First-principles data

We ran PBE on BaZnSe<sub>2</sub> in P3m1 (under 2 GPa pressure) and found that its ΔV/V<sub>0</sub> is -6.596 %.
When 1T-SnSe2 in P-3m1 (at 1 GPa) is calculated with PBE+D3(BJ), the ΔV/V<sub>0</sub> is -2.998 %.
When CdTi<sub>4</sub>P<sub>4</sub>S in I4/mmm (under 16 GPa pressure) is calculated with PBEsol, the ΔV/V<sub>0</sub> is -12.81 %.
We ran PBEsol on BiScO3 in P4mm (at 4 GPa) and found that its ΔV/V<sub>0</sub> is -4.168 %.
We ran PBE on VNbC<sub>2</sub> in P-6m2 (under 5 GPa pressure) and found that its ΔV/V<sub>0</sub> is -1.806 %.
We ran PBEsol on Fe<sub>3</sub>Co<sub>2</sub>Cu<sub>7</sub> in P-4m2 (under 4 GPa pressure) and found that its ΔV/V<sub>0</sub> is -2.068 %.
When PbGe7 in P3m1 (at 1 GPa) is calculated with PBEsol, the ΔV/V<sub>0</sub> is -1.604 %.
When GeSi4C5 in R3m (at 3 GPa) is calculated with rev-vdW-DF2, the ΔV/V<sub>0</sub> is -2.119 %.
When ordered Hf<sub>0.25</sub>Zr<sub>0.5</sub>Ti<sub>0.25</sub>O<sub>2</sub> in P-42m (under 5 GPa pressure) is calculated with PBEsol, the ΔV/V<sub>0</sub> is -2.046 %.
When ordered BaHf<sub>0.5</sub>Zr<sub>0.5</sub>O<sub>3</sub> in P4/mmm (under 3 GPa pressure) is calculated with PBEsol, the ΔV/V<sub>0</sub> is -1.696 %.
We ran PBE on T′-Pr2CuO4 in I4/mmm (at 5 GPa) and found that its ΔV/V<sub>0</sub> is -3.322 %.
When tetrataenite (NiFe) (under 1.5 GPa pressure) is calculated with PBEsol, the ΔV/V<sub>0</sub> is -0.740 %.
We ran LDA on Cu<sub>3</sub>In in P-3m1 (under 2 GPa pressure) and found that its ΔV/V<sub>0</sub> is -1.572 %.
We ran rev-vdW-DF2 on AlB3N4 in P-6m2 (at 8 GPa) and found that its ΔV/V<sub>0</sub> is -17.01 %.
When Sc3GaO6 in R3 (at 12 GPa) is calculated with LDA, the ΔV/V<sub>0</sub> is -5.183 %.
When Cu<sub>2</sub>PbPAs in P4mm (under 6 GPa pressure) is calculated with PBE, the ΔV/V<sub>0</sub> is -8.463 %.
We ran PBE on SiO<sub>2</sub> in P6<sub>3</sub>22 (under 8 GPa pressure) and found that its ΔV/V<sub>0</sub> is -15.00 %.
When ordered Sn<sub>0.5</sub>Ge<sub>0.5</sub>N in I-42d (under 3 GPa pressure) is calculated with PBE, the ΔV/V<sub>0</sub> is -3.060 %.
When Mn<sub>2</sub>BiCl in P3m1 (under 1.5 GPa pressure) is calculated with PBE, the ΔV/V<sub>0</sub> is -4.394 %.
We ran PBE on Cu<sub>2</sub>PbNP in P4/mmm (under 4 GPa pressure) and found that its ΔV/V<sub>0</sub> is -4.616 %.
We ran PBEsol on C<sub>5</sub>Si<sub>7</sub> in P3m1 (under 1.5 GPa pressure) and found that its ΔV/V<sub>0</sub> is -0.832 %.
We ran PBE+D3(BJ) on SbTaP2I2 in P-6m2 (at 0.5 GPa) and found that its ΔV/V<sub>0</sub> is -1.385 %.
We ran PBEsol on Sr<sub>2</sub>ZrRuO<sub>6</sub> in I4/m (under 3 GPa pressure) and found that its ΔV/V<sub>0</sub> is -1.662 %.
We ran PBE on LuTaO<sub>4</sub> in P-4m2 (under 3 GPa pressure) and found that its ΔV/V<sub>0</sub> is -1.668 %.
When InLiH2F2 in R3m (at 4 GPa) is calculated with PBEsol, the ΔV/V<sub>0</sub> is -6.704 %.
We ran PBEsol on LaFeSi in P4/nmm (under 15 GPa pressure) and found that its ΔV/V<sub>0</sub> is -13.84 %.
When ScAl4BN6 in P3m1 (at 1.5 GPa) is calculated with PBEsol, the ΔV/V<sub>0</sub> is -0.760 %.
When Si<sub>2</sub>C<sub>3</sub> in R3m (under 12 GPa pressure) is calculated with PBEsol, the ΔV/V<sub>0</sub> is -5.253 %.
When Mn<sub>2</sub>Fe<sub>2</sub>CoNi<sub>3</sub> in P4mm (under 5 GPa pressure) is calculated with PBEsol, the ΔV/V<sub>0</sub> is -2.103 %.
When ordered Zr<sub>0.5</sub>Ti<sub>0.5</sub>Si in Pmm2 (under 15 GPa pressure) is calculated with PBE, the ΔV/V<sub>0</sub> is -10.02 %.
When Ca<sub>2</sub>Ni<sub>6</sub>P<sub>5</sub> in I4/mmm (under 6 GPa pressure) is calculated with PBEsol, the ΔV/V<sub>0</sub> is -3.721 %.
We ran PBEsol on ordered Na<sub>0.5</sub>Li<sub>0.5</sub>NbO<sub>3</sub> in R3 (under 6 GPa pressure) and found that its ΔV/V<sub>0</sub> is -4.708 %.